LDA gives ordered BeS₀.₅Se₀.₅ [I4̄2d] (remark: doubtful) a CBM effective mass of 0.34 m_0.
LC-ωPBE predicts that GaCu₂BS₄ [I4̄] (+4.5% uniaxial deformation along [100]) has a theoretical band gap of 7.7 eV.
vdW-DF-cx predicts that CuIrCa₂C [P4/mmm] has a formation energy from the elements of -0.1 eV/atom.
HSE predicts that B2 NiMn [Pm-3m] (+3% uniaxial strain along [001]) (remark: without LO-TO splitting) has a highest optical phonon frequency at Γ of 252 cm-1.
PET-MAD-S 1.6 (machine-learned potential) predicts that SrRa₄O₅ [I4/m] has a second-order elastic constant C44 of 21.43 GPa, a νH of 0.341, a longitudinal sound speed in the polycrystalline material of 3.395 km s⁻¹, a transverse elastic wave velocity in the polycrystal of 1.667 km s⁻¹ and a θD^el of 198.0 K.
GGA-PBEsol predicts that CdMg₂TeO₆ [R3] has a θD^el of 471.4 K.
DSH gives InAuTe₂ [P1] (under biaxial strain of -0.8% in the (001) plane) a theoretical lowest direct bandgap of 1.727 eV.
LDA gives ordered GeSe₀.₂₅Te₀.₇₅ [Cmmm] a Hill-averaged shear modulus GH of 48.35 GPa, an E_Hill of 114.5 GPa, a νH of 0.184, a longitudinal sound speed in the polycrystalline material of 4.408 km s⁻¹, a transverse elastic wave velocity in the polycrystal of 2.744 km s⁻¹ and a θD^el of 310.8 K.